yttrium fluoroselenide (space group P-6m2, #187) was studied in r2SCAN (remark: without LO-TO splitting), where its highest-frequency Γ mode without LO–TO splitting equals 338 1/cm.
Within HSEsol, Y2SH4 (space group R-3m, #166) is found to have a calculated Eg of 1.68 eV.
barium metaniobate (space group Pbam, #55) was studied in HSE06, where its formation energy from the elements equals -2.96 eV per atom.
W2VZr (space group P4/mmm, #123) was studied in SevenNet-l3i5 (machine-learned potential) (remark: doubtful: it relaxed to a cell whose proportions differ from the given one's by over 8%), where its mean atomic volume equals 17.6 Å^3/atom.
Within AM05, Ga3PSb2 (space group Imm2) is found to have a calculated Eg of 0.16 eV.
Within HSE06, HfTaMo2 (space group Fm-3m) is found to have a D(E) averaged from about 0.2 eV below to about 0.2 eV above EF of 1.014 states/eV per atom and a mean Fermi speed of 6.063 10⁵ m/s.
Within MACE-MPA-0 (machine-learned potential), Ga2Ir4Cu3 (space group P-3m1, #164) is found to have a formation energy from the elements of -0.10 eV per atom.
AlIn4PAs4 (space group I-4m2, #119) was studied in HISS, where its calculated Eg^dir equals 1.338 eV.
Within PET-OMAD-S+D3(BJ) (machine-learned potential), 3R-WS2 (space group R3m) (+1.2% uniaxial strain along [1-100]) is found to have a ΔE vs. the undeformed cell of 1.605 meV atom⁻¹ and a uniaxial stress (tension positive) of 2.739 GPa.
Rh3Nb2V (space group P4/mmm, #123) was studied in r²SCAN+rVV10, where its formation energy from the elements equals -0.44 eV per atom.
Within PBEsol, ordered Ge0.25Si0.75 (space group P2/m, #10) ((010) plane strained biaxially by -1%) (remark: doubtful: the gap is so narrow that the bands may be crossed or inverted) is found to have a calculated Eg of 0.12 eV.
Within rVV10, HfZrS2Te2 (space group Cm) (+2% biaxial strain in the (100) plane, other dimensions held) is found to have a lowest zone-center optical phonon frequency (negative if imaginary) of 56.06 1/cm.